Simulation summary

Compound & Case & Theory & Remark & Quadrupole coupling C_Q of ¹⁷O [MHz] \\
\hline
amorphous InGaZnO4 of low density (4.75 g/cm³) & O atom (bonded to 1 Ga and 2 Zn; 3.61 Å from the defect) at interstitial H (charge -1; as a hydroxyl; nearest metals Zn at 2.5 Å, In at 2.6 Å, Zn at 2.6 Å, In at 3.0 Å and Zn at 3.0 Å) & HSE06 on r2SCAN geometries & such values missed their lab check; a learned potential made the glass; it may ionize in a larger cell; metals trap two of the electrons, and in HSE06 such forms are almost never as stable as charge +1 & 4.80 \\